First-principles data

* SiOCH model surface of methylated a-SiO2 (2.8 Si-CH3/nm², 1.4 OH/nm²), Mo(C6H6)2 adsorbed, 10 Pa gas pressure, 1.45 nm² cell: transition-state theory on HSE06-D3(BJ)//r²SCAN+rVV10 (remark: not checked against measurements; a structure isn't fully relaxed; one patch of a glass that a learned potential made; the slab may have a lower form) log10 of the equilibrium fractional coverage by the intact molecule at 250 °C, ignoring reactions -5.7